With SevenNet-l3i5 (machine-learned potential), we obtain for a Fe$_{\mathrm{Co}}$ center (next to 9 Co and 3 Pd) in Co$_{5}$Pd in R32 (1 in 20) a substitutional energy of 0.20 eV.

Calculations on a N$_{\mathrm{C}}$ center (site 1 of 2) in 4H-SiC in P6$_{3}$mc (under -1.6% of biaxial strain in the (0001) plane, 1 in 16) with DFT-LDA (remark: doubtful: it includes the strain energy of another functional's geometry) yield a substitutional energy of -0.98 eV.

Calculations on a Zn$_{\mathrm{Pd}}$ center in sudburyite (PdSb) (1 in 16) with r2SCAN meta-GGA (remark: doubtful: it includes the strain energy of another functional's geometry) yield a substitutional energy of 0.86 eV.

Calculations on a P$_{\mathrm{S}}$ center in a sheet of TaS$_{2}$ (1 in 24) with PET-OMAD-S (machine-learned potential) yield a substitutional energy of 1.60 eV.

Calculations on In substituting for Ge in LaAl2Ge2 in P-3m1 (1 in 12) with PET-OMat-S (machine-learned potential) yield a substitutional energy of 1.08 eV.

With PET-OMAD-S (machine-learned potential), we obtain for a Ga$_{\mathrm{Zn}}$ center (next to 2 S and 2 Se) in Zn$_{3}$S$_{2}$Se in Imm2 (1 in 15) a substitutional energy of 0.84 eV.

With DFT (PBE), we obtain for a Cu$_{\mathrm{Mg}}$ center (site 1 of 4) in ordered Mg$_{2}$Ge$_{0.5}$Si$_{0.5}$O$_{4}$ in Ima2 (1 in 8) a substitutional energy of 5.03 eV.

Calculations on Se substituting for S (site 1 of 3) in Bi4S3Te3 in Cm (1 in 9) with r2SCAN+rVV10 (remark: doubtful: it includes the strain energy of another functional's geometry) yield a substitutional energy of 0.12 eV.